amorphous InGaZnO4 (cooled at 3 K/ps), O atom (bonded to 2 In and 1 Zn; 3.45 Å from the defect) at an O vacancy (charge +2; the missing O was bonded to 1 In, 1 Ga and 2 Zn; nearest metals Zn at 2.1 Å, Zn at 2.3 Å, In at 2.5 Å, Zn at 3.0 Å and Ga at 3.1 Å)
functional: HSE06 on r²SCAN geometries
remark: such values missed their lab check; a learned potential made the glass; includes a lasting rearrangement of the glass
¹⁷O quadrupolar coupling constant C_Q: 5.21 MHz